DFT results

Task: estimate the one-shot HSE06 on r2SCAN+rVV10 orbitals and geometries result for a vacuum-separated Hf0.5Zr0.5O2 (111) slab containing 5 cation planes and constructed from the non-centrosymmetric orthorhombic structure (space group Pca2_1) (polarization along c, Hf and Zr on alternating planes, (1×2) surface cell of 91 Å² with 3 OH⁻ bound to the positive side and 3 H⁺ to the negative side) (remark: not checked against measurements; sensitive to the arrangement of H; the k-mesh can miss a band edge).
Answer: electron affinity E_vac − EC (bulk EC, surface with positive bound polarization charge) 1.57 eV and electron affinity χ of the negatively poled surface, referenced to the bulk conduction band minimum 0.78 eV

Task: estimate the PBEsol on HSE06 geometries result for the mean line of the regular O atoms inside the amorphous Al2O3 in a stack of (0001) Al0.25Ga0.75N capped with Al2O3 (remark: one small model of the interface; the glass has partly ordered).
Answer: spread (standard deviation) of initial-state 1s core-level shifts among oxygen atoms 0.44 eV

Q: What does transition-state theory on optB88-vdW//r2SCAN+rVV10 (no better than guessing on published processes) give for the initial uptake of tetrakis(dimethylamido)hafnium after the inhibitor 1,2,4-triazole (100 Pa; a full layer wherever it stays) on clean W(110) surface versus an a-HfO2 surface with 6.7 OH groups per nm² (precursor pressure at the surface 10 Pa) (remark: r2SCAN+rVV10 missed its lab check on sticking probabilities; first steps on ideal surfaces, not a film's selectivity; one patch of a glass that a learned potential made; this approach missed its lab check on selectivity; uptake on W(110) may be too high)?
A: The log10(R_W(110)/R_HfO2) for uptake at 150 °C is 0.2.

Task: estimate the rev-vdW-DF2 result for the reaction Si2H6* → SiH3SiH2* + H* on Mo(110) precovered with 10.7 O per nm² (1.12 nm² cell) (remark: this method missed its lab check on clean surfaces' barriers; the layer rearranges into a higher form than its reference, and a lower one may exist; an adsorbate has partly split; an adsorbed state may be short-lived; it may split as it lands; the layer has a lower arrangement that the search missed; the barrier may be too low, as DFT didn't follow the whole path).
Answer: energy barrier for the surface reaction from the adsorbed initial state 0.48 eV

Task: estimate the PBEsol ΔSCF on r2SCAN+rVV10 geometries result for an O atom (in C8H10ORu; bonded to C, and to Ru of the surface) of reacted RuCpEt(CO)2 (split into C8H10ORu (on Ru) and CO (on Ru)) on clean (0001) surface of ruthenium (surface coverage 0.99 nm⁻²) (remark: its lab check passed, but had no case like this; other products may be lower).
Answer: binding energy of the O 1s photoemission line (zero at the Fermi level, calibrated using one measured line) 531.46 eV

Q: What does hybrid DFT (HSE06) give for H interstitial in 1:3:2 (In:Ga:Zn) amorphous In-Ga-Zn oxide (structure 3, 168 atoms per cell) (remark: a learned potential made the glass; the activation energy is too high, to judge by measurements)?
A: The long-range migration enthalpy Em from the ground-state site, q = +1 is 1.84 eV.

Q: What does DFT (r2SCAN) give for a Zn atom (bonded to 4 O; 3.79 Å from the defect) at an O vacancy holding one H (charge -1; as H on metal; the missing O was bonded to 2 In and 1 Ga; nearest metals Ga at 1.9 Å, In at 2.0 Å, In at 2.2 Å, Zn at 3.3 Å and Zn at 3.4 Å) in low-density a-InGaZnO4 (ρ = 4.75 g/cm³) (remark: not checked against measurements; a learned potential made the glass; the structure isn't a minimum in HSE06; metals trap two of the electrons, and in HSE06 such forms are almost never as stable as charge +1; without the cell's charged background, about 0.2 eV higher per unit of positive charge; with the core hole its sign may differ)?
A: The initial-state zinc 1s core-electron binding energy minus its mean value in the film without defects is -0.04 eV and the initial-state Zn 1s core-level binding energy shift relative to the same atom in the defect-free structure is -0.48 eV.

Task: estimate the ωB97M-V/SMD//B3LYP-D4 with no outer waters and a literature proton hydration energy result for the aqueous equilibrium [SiF(OH)3] + H2O ⇌ [SiF(OH)4]⁻ + H⁺ (remark: this method missed its lab check; the method's mean absolute error on like measurements is 4.1 log units).
Answer: acid dissociation constant (pKa) at 25 °C 9.1 and standard Gibbs free energy of reaction at 25 °C 51.9 kJ/mol

Task: estimate the r2SCAN+rVV10 result for (Sb, N) co-doped rutile TiO2 with 1 Sb replacing Ti and 1 N replacing O in 8 formula units (zero-stress geometry, most favorable configuration found, SG Imm2) (remark: not checked against measurements).
Answer: fraction of O character at the top of the valence band 0.71, fraction of N character at the top of the valence band 0.20, fraction of Ti character at the top of the valence band 0.08, Ti weight at the conduction band minimum (CBM) 0.82, O weight at the conduction band minimum (CBM) 0.11 and Sb weight at the conduction band minimum (CBM) 0.07

Q: What does r2SCAN+rVV10//rev-vdW-DF2 give for the reaction Ir(acac)(CO)2(g) + 15/4 O2(g) → Ir(s) + 3 CO2(g) + 4 CO(g) + 2 H2(g) + 3/2 H2O(g) (acac: acetylacetonate) (remark: this method missed its lab check, putting depositions too far uphill)?
A: The ΔEel for the reaction is -10.38 eV, the ΔG at 200 °C with each gas at 1 bar is -14.71 eV, the ΔG at 300 °C with each gas at 1 bar is -15.49 eV and the ΔG at 400 °C with each gas at 1 bar is -16.27 eV.

Q: What does rev-vdW-DF2 give for an ordered monolayer of the carboxylic acid C9H18O2 (R-COOH → RCOO* + ½ H2, R = octyl) on (0001) face of bare cobalt (molecular coverage 4.76 nm⁻², 1 per periodic cell) (remark: this kind of calculation missed its lab check)?
A: The z_max(molecules) − z_max(uncoated surface), excluding H atoms is 11.1 angstrom.

Task: estimate the PBE0-D3(BJ)//ωB97X-D3(BJ) result for the gas-phase dissociative electron attachment e⁻ + TiF4(PMe3) → TiF4⁻ + PMe3 (remark: not checked against measurements).
Answer: thermodynamic threshold energy at 0 K -0.85 eV

Task: estimate the r2SCAN+rVV10 result for Pca21-phase ZrO2 doped with 6.25% La and 3.12% Ti (cation-site basis) and containing 1.56% compensating O vacancies (O-site basis) (zero pressure, one Zr29La2TiO63 SQS).
Answer: CN_eff(O) 3.3 and average first-shell bond length of O 2.142 angstrom

Q: What does DFT (r2SCAN) give for hexagonal ZnO (P63mc) with Ge substituting for 2.78% of the Zn atoms (1.2×10²¹ cm⁻³) (neutral dopants arranged periodically, fixed undoped r2SCAN cell, without spin-orbit interaction) (remark: not checked against measurements)?
A: The Fermi level relative to the conduction band minimum of the undoped host at the same electron concentration with a jellium background is 1.691 eV.

Task: estimate the ωB97X-D3(BJ) result for gaseous SiH3(CH2tBu) (name: (neopentyl)silane).
Answer: vibrational zero-point energy 4.785 eV

Task: estimate the transition-state theory on HSE06-D3(BJ)//r2SCAN+rVV10 result for tricarbonyl(trimethylenemethane)ruthenium adsorbed on a full inhibitor layer of bis(dimethylamino)dimethylsilane (bound by SiMe2(NMe2)2 + H* → SiC4H12N* + C2H7N; 3.1 per nm²), less one molecule per cell, on non-crystalline Ta2O5 with 4.7 surface OH groups per square nanometer (1.27 nm² slab cell, gas phase at 10 Pa) (remark: not checked against measurements; one patch of a glass that a learned potential made; the slab has a lower form; with estimated vibrations).
Answer: log10 of the equilibrium fractional coverage of the molecular (non-dissociated) precursor state at 250 °C, ignoring its reactions -9.1